First-principles data

wurtzite InN (P6₃mc, no. 186), (101̄0) face, 6.1 Å thick film; DFT (PBEsol); surface energy 1.27 J/m²
HfPdSi₂ (Pmc2₁, no. 26), (010) face, 7.0 Å thick film; PET-OMAD-S (machine-learned potential); surface energy 2.55 J/m²